Simulation summary

gas-phase dissociation CoCp(CO)(N2) → CoCp(CO) + N2 by PBE0-D3(BJ)//ωB97X-D3(BJ) (remark: not checked against measurements; a ground state's spin is unsure) => BDE(0 K) 0.23 eV
dissociation of TiCl$_{2}$(OH)$_{2}$ into TiCl(OH)$_{2}$ and Cl in the gas phase by B2GP-PLYP-D3(BJ)//ωB97X-D3(BJ) (remark: not checked against measurements) => BDE(0 K) 4.11 eV